Simulation summary

Calculations on rhombohedral CdHg₂Zn₂Se₅ (cadmium mercury zinc selenide) (space group R3m) with Stillinger-Weber (force field) yield an average volume per atom of 26 Å^3/atom.
With GGA-PBEsol, we obtain for triclinic La-Y-Pd-Pt compound La₄Y₆Pd₃Pt (space group P1) an average volume per atom of 27 Å^3/atom.
Calculations on LaPdAs (space group P63/mmc) with GGA-PBEsol yield an average volume per atom of 22 Å^3/atom.
With GGA-PBEsol, we obtain for orthorhombic FePdNi₂B₂ (iron palladium nickel boride) (space group Fmm2) an average volume per atom of 9 Å^3/atom.